Computed values

formula, system, theory, remark, thermodynamic threshold energy at 0 K [eV]
gas-phase dissociative ionization e⁻ + SnF4(PMe3) → SnF4 + PMe3⁺ + 2 e⁻, -, B2GP-PLYP-D3(BJ)//ωB97X-D3(BJ), not checked against measurements, 9.17
the gas-phase ion-pair formation e⁻ + SiCl2(NEt2) → SiCl(NEt2)⁺ + Cl⁻ + e⁻, -, PBE0-D3(BJ)//ωB97X-D3(BJ), not checked against measurements, 7.48
the gas-phase dissociative ionization e⁻ + Ni(CO)2(py) → Ni(CO)(py) + CO⁺ + 2 e⁻, py: pyridine, PBE0-D3(BJ)//ωB97X-D3(BJ), not checked against measurements, 15.23
the gas-phase dissociative ionization e⁻ + TeH(OMe) → TeH + OCH3⁺ (rearranged) + 2 e⁻, -, B2GP-PLYP-D3(BJ)//ωB97X-D3(BJ), not checked against measurements, 9.17
gas-phase electron-impact dissociative ionization e + TiCl2Br2 → TiCl2Br⁺ + Br + 2e, -, CCSD(T)//ωB97X-D3(BJ), not checked against measurements; some of this molecule's thresholds have a large triples correction, 12.04
gas-phase electron-impact dissociative ionization e + FeBr(CO)4 → Fe(CO)4⁺ + Br + 2e, -, B2GP-PLYP-D3(BJ)//ωB97X-D3(BJ), not checked against measurements; a ground state's spin is unsure, 10.30
electron-impact ion-pair formation from gas-phase Cu(CO) giving CO⁺ + Cu⁻, -, CCSD(T)//ωB97X-D3(BJ), not checked against measurements, 13.19
gas-phase dissociative ionization e⁻ + Al(OEt) → Al + OEt⁺ (rearranged) + 2 e⁻, -, PBE0-D3(BJ)//ωB97X-D3(BJ), not checked against measurements, 11.17